Simulation summary

Compound, Symmetry, Functional, Volume [Å^3/atom]
ZnGa2Se2S2, "P-42m, #111", r²SCAN+rVV10, 22.0
NaLi2Sc5W10Mo2, "P4mm, #99", DFT (r2SCAN), 19.3
Cs2Au, "P42/mnm, #136", r²SCANh, 66.6
Al4Ge3O12, "P21212, #18", r²SCANh, 9.7